Simulation summary

Compound & Space group & System & Method & Remark & Result \\
\hline
magnesium lanthanum palladium silicide MgLaPdSi$_2$ & I$\bar{4}$m2 & - & HSE06 & - & DOS near E$_F$ (about ±0.2 eV) 0.207 states/eV per atom \\
intermetallic NiPtBi$_2$ & P$\bar{3}$m1 & - & r²SCAN+rVV10 & - & DOS near E$_F$ (about ±0.2 eV) 0.526 states/eV per atom; average Fermi velocity 7.630 10⁵ m/s \\
Zr3Au2In & P4/mmm & (101) surface, 12.0 Å film & r²SCAN+SOC & - & DOS near E$_F$ (about ±0.2 eV) 0.954 states/eV per atom \\
niobium titanium carbide NbTi$_2$C$_3$ & P$\bar{3}$m1 & (10$\bar{1}$0)-oriented surface, 5.3 Å thick film & r²SCAN+SOC & - & DOS near E$_F$ (about ±0.2 eV) 0.284 states/eV per atom \\
cobalt diselenide (CoSe$_2$) & P$\bar{3}$m1 & 2D sheet, 2-layer & rVV10 & - & DOS near E$_F$ (about ±0.2 eV) 0.836 states/eV per atom \\
hafnium titanium molybdenum nitride Hf$_2$TiMoN$_2$ & Amm2 & (010)-oriented surface, 14.9 Å thick film & HISS & - & DOS near E$_F$ (about ±0.2 eV) 0.361 states/eV per atom \\
Mn3Rh & - & (111) film, about 8 Å thick & HSEsol & - & DOS near E$_F$ (about ±0.2 eV) 0.771 states/eV per atom \\
intermetallic Ir$_8$Cu & I4/mmm & - & BLYP & - & DOS near E$_F$ (about ±0.2 eV) 1.147 states/eV per atom \\
intermetallic VPd$_5$Cu$_4$ & P4/mmm & - & EV93 & - & DOS near E$_F$ (about ±0.2 eV) 0.538 states/eV per atom; spin polarisation in the vicinity of the Fermi level 26.44 %; largest single-site spin moment (m$_{max}$) 1.411 μ_B \\
Ag3Zn3Al2 & C2/m & (010) surface, 4.6 Å film & r2SCAN & - & DOS near E$_F$ (about ±0.2 eV) 0.439 states/eV per atom \\
intermetallic AgIn$_4$ & I4/mmm & (110)-oriented surface, 4.6 Å thick film & LDA & doubtful & DOS near E$_F$ (about ±0.2 eV) 0.529 states/eV per atom \\
intermetallic RhPt$_2$Ga$_2$ & P$\bar{3}$m1 & (10$\bar{1}$0)-oriented surface, 10.7 Å thick film & r²SCAN+SOC & - & DOS near E$_F$ (about ±0.2 eV) 0.293 states/eV per atom \\
V2CuGa & P21/m & (010) surface, 4.7 Å film & r²SCAN+rVV10 & - & DOS near E$_F$ (about ±0.2 eV) 0.683 states/eV per atom \\
YRh2B2C & I4/mmm & (100) surface, 3.7 Å film & HISS+SOC & - & DOS near E$_F$ (about ±0.2 eV) 0.278 states/eV per atom \\
CaCu2Ge & P63/mmc & (10-10) surface, 10.7 Å film & HSEsol & doubtful & DOS near E$_F$ (about ±0.2 eV) 0.347 states/eV per atom \\
chromium metal (Cr) & Im$\bar{3}$m & - & HLE17 & - & DOS near E$_F$ (about ±0.2 eV) 0.909 states/eV per atom; average Fermi velocity 5.044 10⁵ m/s \\
Ba2Au2Sn & Immm & (100) surface, 9.5 Å film & BEEF-vdW & doubtful & DOS near E$_F$ (about ±0.2 eV) 0.552 states/eV per atom \\
La$_5$NS$_4$ & R$\bar{3}$m & - & r²SCAN+SOC & - & DOS near E$_F$ (about ±0.2 eV) 0.434 states/eV per atom \\
intermetallic BaRh$_2$Zn & R$\bar{3}$m & (11$\bar{2}$0)-oriented surface, 4.4 Å thick film & r2SCAN & - & DOS near E$_F$ (about ±0.2 eV) 1.073 states/eV per atom \\
Ti4IrCo & P4/mmm & (101) surface, 11.5 Å film & PBEsol & doubtful: the cell isn't fully relaxed & DOS near E$_F$ (about ±0.2 eV) 0.904 states/eV per atom; largest single-site spin moment (m$_{max}$) 0.000 μ_B \\
MoReS$_3$Se & Cm & 2D sheet, 3-layer & r²SCAN+D3(BJ) & - & DOS near E$_F$ (about ±0.2 eV) 0.473 states/eV per atom \\
gold bismuth telluride AuBi$_2$Te & R$\bar{3}$m & (11$\bar{2}$0)-oriented surface, 6.3 Å thick film & r2SCAN & - & DOS near E$_F$ (about ±0.2 eV) 0.464 states/eV per atom \\
Ir5CoAl4 & P4/mmm & - & PBEsol & - & DOS near E$_F$ (about ±0.2 eV) 0.494 states/eV per atom; spin polarisation in the vicinity of the Fermi level -61.35 %; G$_H$ 119.8 GPa; VRH Young's modulus 310.4 GPa; C$_{11}$ 375.9 GPa; C$_{12}$ 182.6 GPa \\
UPt3 & P63/mmc & (0001) surface, 5.0 Å film & HISS & - & DOS near E$_F$ (about ±0.2 eV) 0.373 states/eV per atom; spin polarisation in the vicinity of the Fermi level 4.51 %; largest single-site spin moment (m$_{max}$) 1.938 μ_B \\